| formula | space group | system | method | result |
|---|---|---|---|---|
| Ca2RhAu | P4/mmm | 197Au Mössbauer spectrum | r2SCAN | Au quadrupole splitting -0.56 mm/s; V<sub>zz</sub>(Au) -5.25 ×10²¹ V/m²; asymmetry parameter of the electric field gradient at Au 0.00 |
| NiIrSi<sub>2</sub> | Pmm2 | 193Ir Mössbauer spectroscopy | r2SCAN | Ir quadrupole splitting -2.30 mm/s; V<sub>zz</sub>(Ir) -13.5 ×10²¹ V/m²; asymmetry parameter of the electric field gradient at Ir 0.81 |
| Mg5Au2Bi2 | Cmce | 197Au Mössbauer spectrum | r2SCAN | Au quadrupole splitting -1.85 mm/s; V<sub>zz</sub>(Au) -17.4 ×10²¹ V/m²; asymmetry parameter of the electric field gradient at Au 0.01 |
| Au2Al2Sn | I4/mmm | 197Au Mössbauer spectrum | r2SCAN | Au quadrupole splitting -1.82 mm/s; V<sub>zz</sub>(Au) -17.1 ×10²¹ V/m²; asymmetry parameter of the electric field gradient at Au 0.00 |
| Ta<sub>2</sub>RhAu | I4/mmm | 197Au Mössbauer spectroscopy | r2SCAN | Au quadrupole splitting -1.48 mm/s; V<sub>zz</sub>(Au) -14.0 ×10²¹ V/m²; asymmetry parameter of the electric field gradient at Au 0.00 |
| La6IrCl11 | C2/m | 193Ir Mössbauer spectrum | r2SCAN+rVV10 | Ir quadrupole splitting 15.29 mm/s; V<sub>zz</sub>(Ir) 99.1 ×10²¹ V/m²; asymmetry parameter of the electric field gradient at Ir 0.07 |
| AuSn<sub>2</sub> | Pbca | 197Au Mössbauer spectroscopy | r2SCAN | Au quadrupole splitting 1.49 mm/s; V<sub>zz</sub>(Au) 13.8 ×10²¹ V/m²; asymmetry parameter of the electric field gradient at Au 0.32 |
| V4Ru5Ir | C2/m | 193Ir Mössbauer spectrum | r2SCAN | Ir quadrupole splitting -1.99 mm/s; V<sub>zz</sub>(Ir) -12.4 ×10²¹ V/m²; asymmetry parameter of the electric field gradient at Ir 0.52 |
| BaAu<sub>2</sub>Zn<sub>9</sub> | I4<sub>1</sub>/amd | 197Au Mössbauer spectroscopy | r2SCAN | Au quadrupole splitting 1.66 mm/s; V<sub>zz</sub>(Au) 15.4 ×10²¹ V/m²; asymmetry parameter of the electric field gradient at Au 0.34 |
| Ba<sub>2</sub>Au<sub>6</sub>ZnGa | R-3m | 197Au Mössbauer spectroscopy | r2SCAN | Au quadrupole splitting -2.52 mm/s; V<sub>zz</sub>(Au) -23.2 ×10²¹ V/m²; asymmetry parameter of the electric field gradient at Au 0.39 |
| Sr<sub>2</sub>Au<sub>2</sub>Zn<sub>3</sub> | C2/m | 197Au Mössbauer spectroscopy | r2SCAN | Au quadrupole splitting 2.29 mm/s; V<sub>zz</sub>(Au) 21.3 ×10²¹ V/m²; asymmetry parameter of the electric field gradient at Au 0.29 |
| Pt6Cu5Au | Immm | 197Au Mössbauer spectrum | r2SCAN | Au quadrupole splitting -0.64 mm/s; V<sub>zz</sub>(Au) -5.84 ×10²¹ V/m²; asymmetry parameter of the electric field gradient at Au 0.44 |
| ZrTaIr<sub>2</sub> | Pmma | 193Ir Mössbauer spectroscopy | r2SCAN | Ir quadrupole splitting 2.33 mm/s; V<sub>zz</sub>(Ir) 14.3 ×10²¹ V/m²; asymmetry parameter of the electric field gradient at Ir 0.58 |
| AuSnP<sub>2</sub> | C2/m | 197Au Mössbauer spectroscopy | r2SCAN | Au quadrupole splitting -3.28 mm/s; V<sub>zz</sub>(Au) -30.0 ×10²¹ V/m²; asymmetry parameter of the electric field gradient at Au 0.43 |
| PtCu2Au | Pmmm | 197Au Mössbauer spectrum | r2SCAN | Au quadrupole splitting 1.55 mm/s; V<sub>zz</sub>(Au) 13.0 ×10²¹ V/m²; asymmetry parameter of the electric field gradient at Au 0.90 |
| Ca<sub>2</sub>AuGe<sub>2</sub> | C2/m | 197Au Mössbauer spectroscopy | r2SCAN | Au quadrupole splitting 3.16 mm/s; V<sub>zz</sub>(Au) 29.7 ×10²¹ V/m²; asymmetry parameter of the electric field gradient at Au 0.15 |
| Fe<sub>2</sub>AuAl<sub>3</sub> | P4/mmm | 197Au Mössbauer spectroscopy | r2SCAN | Au quadrupole splitting -0.83 mm/s; V<sub>zz</sub>(Au) -7.85 ×10²¹ V/m²; asymmetry parameter of the electric field gradient at Au 0.00 |
| Gd<sub>3</sub>Ir | Pnma | 193Ir Mössbauer spectroscopy | r2SCAN | Ir quadrupole splitting 3.86 mm/s; V<sub>zz</sub>(Ir) 23.9 ×10²¹ V/m²; asymmetry parameter of the electric field gradient at Ir 0.54 |
| BaIr<sub>2</sub>Si<sub>2</sub> | Fddd | 193Ir Mössbauer spectroscopy | r2SCAN | Ir quadrupole splitting -2.29 mm/s; V<sub>zz</sub>(Ir) -13.5 ×10²¹ V/m²; asymmetry parameter of the electric field gradient at Ir 0.80 |
| Mg<sub>4</sub>IrPdGe<sub>2</sub> | P-6m2 | 193Ir Mössbauer spectroscopy | r2SCAN | Ir quadrupole splitting 0.74 mm/s; V<sub>zz</sub>(Ir) 4.82 ×10²¹ V/m²; asymmetry parameter of the electric field gradient at Ir 0.00 |
| Ni5Rh4Ir | C2/m | 193Ir Mössbauer spectrum | r2SCAN | Ir quadrupole splitting -0.52 mm/s; V<sub>zz</sub>(Ir) -3.05 ×10²¹ V/m²; asymmetry parameter of the electric field gradient at Ir 0.80 |
| Ba<sub>6</sub>AuBi<sub>2</sub>I<sub>3</sub> | C2/m | 197Au Mössbauer spectroscopy | r2SCAN+rVV10 | Au quadrupole splitting 4.93 mm/s; V<sub>zz</sub>(Au) 46.3 ×10²¹ V/m²; asymmetry parameter of the electric field gradient at Au 0.13 |
| Sr<sub>2</sub>Au<sub>2</sub>Zn | Immm | 197Au Mössbauer spectroscopy | r2SCAN | Au quadrupole splitting 2.37 mm/s; V<sub>zz</sub>(Au) 22.4 ×10²¹ V/m²; asymmetry parameter of the electric field gradient at Au 0.01 |
| Hf4IrCu | P4/mmm | 193Ir Mössbauer spectrum | r2SCAN | Ir quadrupole splitting -1.51 mm/s; V<sub>zz</sub>(Ir) -9.80 ×10²¹ V/m²; asymmetry parameter of the electric field gradient at Ir 0.00 |